Calculated properties

| compound | functional | remark | result |
|---|---|---|---|
| I4/mcm Pt3Ge(112) on Pnma YFeO3(001) | r2SCAN+rVV10 | this method failed a lab check: work of separation | W_sep 1.63 J/m² |
| sodium bromide (100) grown on cesium fluoride (100) | r2SCAN+rVV10 | - | W_sep 0.280 J/m²; shortest nearest-neighbour distance across the interface 2.65 Å; interfacial dipole shift 2.26 eV |
| Ba2ZrO4(110) grown on niobium pentoxide (100) | r2SCAN+rVV10 | - | W_sep 1.67 J/m²; shortest nearest-neighbour distance across the interface 1.92 Å; interfacial dipole shift -2.14 eV |
| AgGaP2Se6 (2L) | r2SCAN+rVV10 | this method failed a lab check: work of separation | work of separation W_sep 0.262 J/m² |
| lithium fluoride (100) grown on SiGe(110), fit 2 | r2SCAN+rVV10 | - | W_sep 0.192 J/m²; shortest nearest-neighbour distance across the interface 2.99 Å; interfacial dipole shift -0.302 eV |
| beryllium fluoride (10-10) grown on manganese phosphorus trisulfide (001) | r2SCAN+rVV10 | - | W_sep 0.176 J/m²; shortest nearest-neighbour distance across the interface 2.95 Å; interfacial dipole shift 0.188 eV |
| P42/mnm MoO2(100) on Fm-3m ZrN(100) | r2SCAN+rVV10 | - | W_sep 2.19 J/m²; shortest nearest-neighbour distance across the interface 2.05 Å; contact potential difference (CPD) 4.06 eV |
| silicon(100) grown on zinc oxide (11-20) | r2SCAN+rVV10 | - | W_sep 1.94 J/m²; shortest nearest-neighbour distance across the interface 1.71 Å; interfacial dipole shift 0.491 eV |
| P63/m Si3N4(10-10) on Amm2 KNbO3(010) | r2SCAN+rVV10 | - | W_sep 1.36 J/m²; shortest nearest-neighbour distance across the interface 1.64 Å; interfacial dipole shift 0.961 eV |
| platinum(100) grown on lithium fluoride (100) | r2SCAN+rVV10 | this method failed a lab check: work of separation | W_sep 0.566 J/m² |
| zirconium disulfide (0001) grown on aluminum niobate (20-1), fit 2 | r2SCAN+rVV10 | - | W_sep 0.186 J/m²; shortest nearest-neighbour distance across the interface 2.81 Å; interfacial dipole shift -0.157 eV |
| tungsten monoboride (001) grown on hafnium nitride (100) | r2SCAN+rVV10 | - | W_sep 3.59 J/m²; shortest nearest-neighbour distance across the interface 2.61 Å; contact potential difference (CPD) 2.44 eV |